First-principles data

When NaCl-type CaO with 2 Ba substituted for Ca per 16 formula units (one quasi-random cell, stress-free, space group Fmmm) is calculated with r2SCAN+rVV10 (remark: not checked against measurements), the average Ba–ligand bond length is 2.589 Å, the shortest Ba bond length is 2.566 Å, the effective coordination number (ECoN) of Ba is 6, the maximum displacement d_max of Ba from its ideal site is 0.00 Å, the average Ca–ligand bond length is 2.416 Å and the shortest Ca bond length is 2.290 Å.
We ran r2SCAN+rVV10 on perovskite-type BaZrO3 co-doped on the Ba sublattice with 1 Bi and 1 Li per 8 formula units (lowest arrangement found, stress-free, space group P4mm) (remark: not checked against measurements) and found that its average Ba–ligand bond length is 2.919 Å, its shortest Ba bond length is 2.741 Å, its effective coordination number (ECoN) of Ba is 11.2, its maximum displacement d_max of Ba from its ideal site is 0.20 Å, its average Bi–ligand bond length is 2.263 Å and its shortest Bi bond length is 2.261 Å.
When perovskite-type BaTiO3 co-doped on the Ti sublattice with 1 In and 1 Ta per 8 formula units (lowest arrangement found, stress-free, space group Cm) is calculated with r2SCAN+rVV10 (remark: not checked against measurements), the average Ba–ligand bond length is 2.857 Å, the shortest Ba bond length is 2.773 Å, the effective coordination number (ECoN) of Ba is 11.9, the maximum displacement d_max of Ba from its ideal site is 0.14 Å, the average Ti–ligand bond length is 1.938 Å and the shortest Ti bond length is 1.818 Å.